{"formula": "gaseous Ir(C2H4)", "case": "name: (ethylene)iridium", "xc": "ωB97X-D3(BJ)", "Hirshfeld charge of the iridium atom [e]": 0.06, "Hirshfeld partial charge on the coordinated ethylene [e]": -0.06, "Hirshfeld spin population on the Ir atom": 1.01, "Hirshfeld spin population on the ethylene ligand": -0.01}
{"formula": "gaseous IrFCl3⁺", "case": "singlet, cation of: trichlorofluoroiridium", "xc": "ωB97X-D3(BJ)", "Hirshfeld charge of the iridium atom [e]": 0.66, "Hirshfeld charge of the fluorine atom [e]": -0.07, "net charge on each Cl atom from Hirshfeld population analysis [e]": 0.14}
{"formula": "gaseous Ir(allyl)(CO)2⁻", "case": "doublet, anion of: (allyl)dicarbonyliridium", "xc": "ωB97X-D3(BJ)", "Hirshfeld charge of the iridium atom [e]": -0.09, "sum of Hirshfeld atomic charges over the allyl ligand [e]": -0.42, "Hirshfeld charge on each CO ligand [e]": -0.24, "Hirshfeld spin population on the Ir atom": 0.14, "Hirshfeld spin population on the allyl ligand": 0.34, "spin population per CO ligand (Hirshfeld)": 0.26}
{"formula": "gaseous Ir(O)H", "case": "name: hydridooxoiridium", "xc": "ωB97X-D3(BJ)", "Hirshfeld charge of the iridium atom [e]": 0.23, "Hirshfeld charge of the oxygen atom [e]": -0.21, "Hirshfeld charge of the hydrogen atom [e]": -0.02, "Hirshfeld spin population on the Ir atom": 1.35, "Hirshfeld spin population on the O atom": 0.65, "Hirshfeld spin population on the H atom": 0.00}
{"formula": "gaseous IrI(CO)3", "case": "name: tricarbonyliodoiridium", "xc": "ωB97X-D3(BJ)", "Hirshfeld charge of the iridium atom [e]": -0.01, "Hirshfeld charge of the iodine atom [e]": -0.20, "Hirshfeld q_min(CO ligand) [e]": 0.01, "most positive stockholder (Hirshfeld) charge on a single carbon monoxide ligand [e]": 0.10}
{"formula": "gaseous IrHF⁺", "case": "triplet, cation of: fluorohydridoiridium", "xc": "ωB97X-D3(BJ)", "Hirshfeld charge of the iridium atom [e]": 0.96, "Hirshfeld charge of the hydrogen atom [e]": 0.09, "Hirshfeld charge of the fluorine atom [e]": -0.05, "Hirshfeld spin population on the Ir atom": 1.81, "Hirshfeld spin population on the H atom": 0.00, "Hirshfeld spin population on the F atom": 0.20}
{"formula": "gaseous Ir(EtCp)2⁺", "case": "singlet, cation of: bis(ethylcyclopentadienyl)iridium", "xc": "ωB97X-D3(BJ)", "Hirshfeld charge of the iridium atom [e]": 0.26, "Hirshfeld charge on each ethylcyclopentadienyl ligand [e]": 0.37}
{"formula": "gaseous IrO2⁻", "case": "singlet, anion of: iridium dioxide", "xc": "ωB97X-D3(BJ)", "Hirshfeld charge of the iridium atom [e]": -0.16, "net charge on each O atom from Hirshfeld population analysis [e]": -0.42}
{"formula": "gaseous IrO2(OH)", "case": "name: hydroxodioxoiridium", "xc": "ωB97X-D3(BJ)", "Hirshfeld charge of the iridium atom [e]": 0.57, "Hirshfeld charge per terminal O on the central Ir atom [e]": -0.23, "q_Hirshfeld(OH) [e]": -0.10}
{"formula": "gaseous IrCl3(NH2)⁺", "case": "singlet, cation of: amidotrichloroiridium", "xc": "ωB97X-D3(BJ)", "Hirshfeld charge of the iridium atom [e]": 0.56, "minimum Hirshfeld charge on a single Cl atom [e]": 0.02, "most positive Hirshfeld charge on a single Cl atom [e]": 0.07, "Hirshfeld charge on the NH2 ligand [e]": 0.27}
{"formula": "gaseous IrO2H⁺", "case": "doublet, cation of: hydridodioxoiridium", "xc": "ωB97X-D3(BJ)", "Hirshfeld charge of the iridium atom [e]": 0.96, "net charge on each O atom from Hirshfeld population analysis [e]": -0.04, "Hirshfeld charge of the hydrogen atom [e]": 0.12, "Hirshfeld spin population on the Ir atom": 0.68, "Hirshfeld spin population on each O atom": 0.15, "Hirshfeld spin population on the H atom": 0.02}
{"formula": "gaseous IrO⁺", "case": "quintet, cation of: iridium monoxide", "xc": "ωB97X-D3(BJ)", "Hirshfeld charge of the iridium atom [e]": 1.02, "Hirshfeld charge of the oxygen atom [e]": -0.02, "Hirshfeld spin population on the Ir atom": 2.90, "Hirshfeld spin population on the O atom": 1.10}
{"formula": "gaseous Ir(SiH3)(CO)2⁺", "case": "doublet, cation of: dicarbonyl(silyl)iridium", "xc": "ωB97X-D3(BJ)", "Hirshfeld charge of the iridium atom [e]": 0.34, "Hirshfeld group charge q(silyl) [e]": 0.21, "Hirshfeld charge on each CO ligand [e]": 0.22, "Hirshfeld spin population on the Ir atom": 0.98, "SiH3 group spin population (Hirshfeld)": 0.00, "spin population per CO ligand (Hirshfeld)": 0.01}